First-principles data

Q: What does SevenNet-l3i5 (machine-learned potential) give for ZrTaSe2Te2 (P2/m) (remark: doubtful: it relaxed to a cell whose proportions differ from the given one's by over 8%)?
A: The Hill-averaged shear modulus G_H is 8.91 GPa and the Hill-averaged Young's modulus is 21.02 GPa.